IrSi2 (space group Fm-3m)
functional: r2SCAN
total magnetic moment per atom: 0.00 Bohr magnetons per atom

Mg2GaTaO6 (space group R3, #146)
functional: HSE06
theoretical band gap Eg: 5.79 eV

MnFeNi2Sb2 (space group P-4m2), double counting: fixed, kelvin: 600
functional: PBEsol+DMFT at 600 K with a fixed double counting, paramagnetic
energy gap from paramagnetic DMFT: 0.0 eV
maximum persistent local magnetic moment along one axis in the paramagnetic state (DMFT): 3.7 μ_B
largest equal-time local moment ⟨m_z²⟩^(1/2) from dynamical mean-field theory (DMFT): 3.87 μ_B

Mg3Ta2B10 (space group P6/mmm, #191)
functional: PBE
E_form: -0.40 eV atom⁻¹

KVWCl6 (space group P1, #1), transition: Néel
functional: r2SCAN linear response
magnon band width W_mag (linear-response method): 128 meV
magnon velocity from linear response: 57.5 km s⁻¹

rock-salt TaC (space group Fm-3m)
functional: r2SCAN
C p-projected N(EF): 0.070 per eV per atom of any kind

Li2CdAl2Te5 (space group C2, #5)
functional: HSEsol
theoretical direct band gap: 2.94 eV
density: 4.53 g/cc
formation energy ΔEcp relative to the most competing phases: 15 meV/atom

GdB6 (space group Pm-3m, #221)
functional: PBE
bulk elastic modulus: 169 GPa
expt.: bulk modulus 190 GPa (single crystal, 298 K, X-ray compression)

Ti3Ni3GaSi2 (space group P-62m, #189)
functional: PBE
volume: 13.6 Å³ per atom

PbHgF6 (space group R-3)
functional: a learned potential, which relaxed it where DFT didn't
volume after relaxation with a machine-learning potential only: 13.33 Å³ per atom
formation energy after relaxation with a machine-learned potential only: -1.659 eV atom⁻¹
energy above the convex hull after relaxation with a machine-learned potential alone: 102 meV/atom

Y2Mn2GaGe3 (space group I-4m2)
functional: r2SCAN
density: 6.27 g/cc
formation energy ΔEcp relative to the most competing phases: 10 meV/atom
cohesion energy: 4.28 eV atom⁻¹
density of states at the Fermi level: 0.32 per eV per atom

Zr3Te2S2Cl4 (space group P2, #3)
functional: HSEsol
theoretical band gap Eg: 0.67 eV

Lu2TeO6 (space group P21/c, #14)
functional: r2SCAN
optical dielectric constant calculated with r2SCAN: 3.62

Pb2CrWO6 (space group I4mm, #107)
functional: r2SCAN+U
density: 9.85 g/cc

elpasolite Rb2NaScF6
functional: r2SCAN
density: 3.72 g/cc
formation energy ΔEcp relative to the most competing phases: -43 meV/atom
cohesion energy: 4.78 eV atom⁻¹

BaZn(CO3)2 (space group R-3m)
functional: r2SCAN
total magnetic moment per atom: 0.00 Bohr magnetons per atom